DFT results

1. gas-phase protolysis of Si(CH3)3(N(CH3)2) by HBr to SiBr(CH3)3 + HN(CH3)2: ωB97X-D3(BJ) entropy of the singlet transition state for step 2 of 2 relative to the separated reactants at 298 K and 1 bar -171.0 J/(mol K), ZPE(TS) − ΣZPE(separated reactants) for step 2 of 2 on the singlet path 25.4 kJ mol⁻¹
2. clean Ge(100)-p(2×2) surface with asymmetric dimers, C atom (bonded to H, N and 2 C; one of 2 alike) of intact adsorbed SiH3(NiPr2), coverage = 0.78/nm2: r2SCAN+rVV10 length of the C–H bond 1.09 Å, length of the C–N bond 1.48 Å, r(C-C) 1.53 Å, height z (z = 0 at the top heavy atom of the adsorbate-free surface) 3.4 Å
3. sub-surface interstitial nitrogen below tetragonal MoSi2(110) with Mo/Si termination, 1.9 N/nm², most stable site at a depth of 2.15–4.3 Å: rev-vdW-DF2 largest shift in a host atom's position 0.56 Å, host strain energy E_strain 2.01 eV
4. Mg-doped Σ3 (112)[1-10] symmetric tilt grain boundary of fcc Ir, sitting substitutionally on Ir positions, solute excess counted as 5.52 solute atoms per nm²: PBEsol + Landauer transport (remark: the same calculation in r2SCAN missed its lab check on pure metals' clean boundaries; may not be converged) added area-specific resistance vs. the undoped boundary 0.488 fΩ m², specific resistance 1.05 fΩ m², average electron reflection coefficient 67.9 %, areal Landauer conductance 0.6464 ×10¹⁵ S/m²
5. α-cristobalite SiO2 cut along the (101) plane and hydroxylated to 4.9 Q³ Si–OH groups per nm², etch step (*O)SiF2(CH3) + H2O(g) → *OH + SiF2(CH3)(OH)(g) (H2O breaking the last Si-O back bond), A_cell = 1.63 nm²: r2SCAN+rVV10 (remark: this method missed its lab check on barriers) reaction barrier measured from the adsorbed initial state 1.55 eV, transition-state energy relative to the separated reactants 0.84 eV, reverse barrier height measured from the adsorbed product state 1.22 eV
6. Si0.5Ge0.5(100)-(2×1), with one Cl on each dimer atom, etch step (*Ge)(*Si)(*SiCl)GeCl + H(g) → (*Si)(*SiCl)GeHCl + *Ge• (H• breaking the Ge-Ge back bond), at a site with one Ge that starts bonded to Cl at 2.16, Si at 2.40, Si at 2.47 and Ge at 2.44 Å, whose 2.44 Å bond breaks, 1.22 nm² cell: r2SCAN+rVV10 (remark: one random arrangement of the alloy) ZPE correction to ΔE_rxn (product relative to separated reactants) 0.20 eV
7. Si [P63/mmc], Sc on Si's site at the I3 (T2) stacking fault on (0001), charge -1: HSE06 on r2SCAN geometries (VASP) (remark: not checked against measurements; a lower structure may be missing) E_seg at the site nearest the fault plane, negative for binding 0.110 eV, E_seg at the near-fault site favoured by r2SCAN but not by this method, negative for binding 0.135 eV
8. MgO, Gd at the Mg position (Gd_Mg), charge state +1: r2SCAN + T-matrix (remark: not checked against measurements; the defect's scattering is probably a little low; a charged defect's resonance can depend on the cell's size) frequency of the lowest phonon-scattering resonance, sharp or broad, determined from scattering phase shifts 4.0 THz
9. β-Si3N4(0001) with 6.0 Si–H bonds and 6.0 NH groups per nm², one impact of a neutral 25 eV Ar atom, perpendicular incidence, target point 0.1 Å from the highest Si, line 0.90 Å from H lying 1.0 Å above the top and 0.10 Å from Si lying 0.1 Å below the top, substrate at 0 K, depth zero at the host's highest atom and negative above it: r2SCAN molecular dynamics (remark: one trajectory, not a mean) distance of the incident particle from the nearest target atom 55.2 fs into the simulation 1.97 Å, distance of the incident particle from the nearest target atom 72.6 fs into the simulation 2.50 Å, distance of the incident particle from the nearest target atom 89.8 fs into the simulation 3.09 Å
10. α-Al2O3 [R-3c], Mo on Al's site, charge +2, spin 1/2, about C1 symmetry, nucleus: O with 3 Al at 1.89 to 2.05 Å and 1 Mo at 1.93 Å, 1.93 Å from the atom with the most spin: HSE06 p-orbital spin population in the atom's PAW sphere 0.039 electrons
11. amorphous ternary oxide containing gallium and zinc in a mole ratio of 1 to 1, Zn atom (bonded to 4 O; 3.47 Å from the defect) at an O vacancy (charge 0; the missing O was bonded to 2 Ga and 1 Zn; nearest metals Zn at 1.5 Å, Ga at 1.6 Å, Ga at 2.5 Å, Zn at 3.0 Å and Ga at 3.3 Å): HSE06 on r2SCAN geometries (remark: such values missed their lab check; a learned potential made the glass) ⁶⁷Zn quadrupolar coupling constant C_Q 10.6 MHz
12. the reaction HCOOH* → HCO* + OH* on Rh(211) precovered with 1.7 (EtCp) per nm², 1.78 nm² cell: rev-vdW-DF2 d(C–O) at the transition state for the bond being cleaved 1.97 Å, absolute value of the transition-state imaginary frequency, frozen slab 265 cm-1, Q_ads^TS (Bader, net) -0.65 e, change in forward activation energy on including zero-point energy -0.06 eV
13. gas-phase ion-pair formation e⁻ + NiMe2(tmeda) → NiMe(tmeda)⁺ + CH3⁻ + e⁻, tmeda: tetramethylethylenediamine: r2SCAN-D4//ωB97X-D3(BJ) (remark: not checked against measurements) E_th (thermochemical, 0 K) 7.43 eV
14. GaN, N vacancy neighboring Zn at the Ga position (V_N–Zn_Ga), total magnetization (μB): 0 for q = +2, 1 for q = +1: r2SCAN + one-dimensional multiphonon theory with HSE06 coupling (remark: one charge is never the lowest (negative U); from an extrapolated curve; other routes probably dominate; such values missed their lab check badly, and real capture can be far faster) direct non-radiative multiphonon capture cross-section for electrons at 300 K, defect initially in charge state +2 3e-16 cm²
15. GaP, Hf at the Ga position (Hf_Ga), charge -1, spin 1, about C3v symmetry, nucleus: Ga with 4 P at 2.34 to 2.37 Å, 3.89 Å from the atom with the most spin, mean of 6 alike: r2SCAN on HSE06 geometries integrated spin magnetization in the atom's Voronoi volume 0.031 electrons
16. added Ti atom in a-Ru72B28, seeded in the largest open-volume sites and relaxed, site-averaged: r2SCAN (remark: a learned potential made the glass) net Bader charge on Ti at the saddle point of the lowest-barrier jump 1.46 e, atoms-in-molecules (AIM) volume of Ti at the saddle of the easiest diffusion jump 8.7 Å3, local magnetic moment of Ti at the transition state of the lowest-barrier jump 0 μB, nearest-neighbour distance of Ti at the saddle point of the lowest-barrier hop 2.32 Å